First-principles data

1. Ni₃Na₂ [C2/m]: r²SCAN magnetic moment per atom 0.37 μB/atom